Simulation summary

At the LAK on r²SCAN geometries level, an O atom (bonded to 1 Ga and 2 Zn at 1.84 to 2.00 Å) in amorphous oxide with a metal composition of In:Ga:Zn = 3:1:2 (defect-free, melt-quenched sample 7) (remark: such values missed their lab check; a learned potential made the glass) shows a nuclear quadrupole coupling constant C_Q of ¹⁷O of 3.79 MHz.

According to LAK on r²SCAN geometries, an O atom (of a hydroxyl; neighbours Ga at 1.83 Å (which has 4 O), Zn at 1.97 Å (4 O); H at 1.003 Å; 1.0 Å from the defect) at interstitial H (charge -1; as a hydroxyl; nearest metals Zn at 2.4 Å, Ga at 2.5 Å, Ga at 2.5 Å, In at 2.7 Å and Zn at 3.2 Å) in InGaZnO4 in the amorphous state (remark: such values missed their lab check; a learned potential made the glass; metals trap two of the electrons, and in HSE06 such forms are almost never as stable as charge +1; includes a lasting rearrangement of the glass) has a nuclear quadrupole coupling constant C_Q of ¹⁷O of 5.13 MHz and an electric field gradient asymmetry parameter of 0.85.

At the LAK on r²SCAN geometries level, an O atom (bonded to 2 In and 2 Zn; 3.31 Å from the defect) at an O vacancy (charge +2; the missing O was bonded to 2 In and 1 Zn; nearest metals In at 2.1 Å, Zn at 2.2 Å, In at 2.6 Å, In at 3.3 Å and In at 3.4 Å) in amorphous oxide with a metal composition of In:Ga:Zn = 10:1:1 (remark: such values missed their lab check; a learned potential made the glass) shows a nuclear quadrupole coupling constant C_Q of ¹⁷O of 1.54 MHz.

According to LAK on r²SCAN geometries, an O atom (bonded to 3 In and 1 Zn at 2.08 to 2.37 Å) in amorphous oxide of In and Zn in the atomic ratio 5:1 (defect-free, melt-quenched sample 1) (remark: such values missed their lab check; a learned potential made the glass) has a nuclear quadrupole coupling constant C_Q of ¹⁷O of 1.24 MHz.